First-principles data

crystal  space group  system  method  remark  surface energy per unit area [J m⁻²]
tetragonal Sn5Mg2(100)  P4/mbm  5.2 Å thick  HSE06  doubtful: it includes the strain energy of another functional's geometry  0.47
tetragonal ordered Ba0.5Sr1.5Zn(110)  P4mm  5.5 Å thick  HISS  doubtful: it includes the strain energy of another functional's geometry  0.40
hexagonal InZnCa(10-10)  P-62m  12.6 Å thick  PBEsol  -  0.80
monoclinic Al3GaW3Ge2(001)  C2  13.3 Å thick  PET-OMat-S (machine-learned potential)  -  1.75
Li2CaAg2P2  R-3m  (10-11) surface, 7.3 Å film  r²SCAN+D4+SOC  -  1.06
orthorhombic HgCd4S4Se(100)  Imm2  8.3 Å thick  PET-MAD-S 1.6 (machine-learned potential)  -  0.38
hexagonal Cu4ScLa(10-10)  P6/mmm  11.0 Å thick  HSE06  doubtful: it includes the strain energy of another functional's geometry  1.27
tetragonal Sn4Co(100)  P4/nbm  6.2 Å thick  r²SCAN+SOC  -  0.34